{"compound": "ordered NiGe0.5Si0.5", "space_group": "Pmm2", "system": "(110) surface, 4.5 Å thick layer", "method": "DFT-PBE", "work function Φ [eV]": 4.62}
{"compound": "MnP-type PdSi", "space_group": "Pnma", "system": "(010) surface, 10.4 Å thick layer", "method": "DFT-PBE", "work function Φ [eV]": 4.63}
{"compound": "TiTaC2", "space_group": "P4/mmm", "system": "(110) surface, 6.6 Å thick layer", "method": "DFT (LDA)", "work function Φ [eV]": 4.05}
{"compound": "MoCo2B4", "space_group": "Immm", "system": "(001) surface, 18.5 Å thick layer", "method": "DFT-PBEsol", "work function Φ [eV]": 5.14}
{"compound": "L12 AlCu3", "system": "(111) surface, 6.4 Å thick layer", "method": "DFT-PBE", "work function Φ [eV]": 4.78}
{"compound": "MnCoP", "space_group": "Pnma", "system": "(010) surface, 6.8 Å thick layer", "method": "DFT-PBEsol", "work function Φ [eV]": 4.65}
{"compound": "alpha-ZrSi", "space_group": "Pnma", "system": "(100) surface, 10.5 Å thick layer", "method": "DFT-PBEsol", "work function Φ [eV]": 2.36}
{"compound": "ThPd", "space_group": "Pnma", "system": "(001) surface, 11.6 Å thick layer", "method": "DFT-r2SCAN", "work function Φ [eV]": 2.99}
{"compound": "hexagonal WO3", "space_group": "P6/mmm", "system": "(11-20) surface, 5.0 Å film", "experiment": "WO3 (P21/c): work function = 6.8 eV (photoemission spectroscopy)", "method": "DFT-PBE", "work function Φ [eV]": 5.84}
{"compound": "FePt", "system": "(110) thin film, roughly 8 Å in thickness, outermost Fe sites occupied by Co", "method": "vdW-DF-cx", "work function Φ [eV]": 4.94}
{"compound": "fluorite-type LaH2", "space_group": "Fm-3m", "system": "(110) surface, 5.9 Å thick layer", "method": "revPBE+D3(BJ)", "work function Φ [eV]": 1.69}
{"compound": "CoCuAl", "space_group": "F-43m", "system": "(110) surface, 9.8 Å film", "method": "DFT-PBEsol", "remark": "doubtful: the cells may differ in a second way, such as a distortion that only some of them made, so their differences needn't come from the stated change", "work function Φ [eV]": 3.93}
{"compound": "Ge3C", "space_group": "P-6m2", "system": "(11-20) surface, 3.6 Å thick layer", "method": "DFT-PBE", "work function Φ [eV]": 4.34}
{"compound": "ordered W0.5Mo0.5Si2", "space_group": "C2/m", "system": "(100) surface, 3.9 Å thick layer", "method": "DFT-PBEsol", "work function Φ [eV]": 4.47}
{"compound": "HfTi2N3", "space_group": "C2/c", "system": "(010) surface, 4.6 Å thick layer", "method": "DFT-PBE", "work function Φ [eV]": 3.22}
{"compound": "BaMn2P2", "system": "(101) thin film, film thickness ~11 Å", "method": "DFT-r2SCAN", "remark": "doubtful", "work function Φ [eV]": 3.80}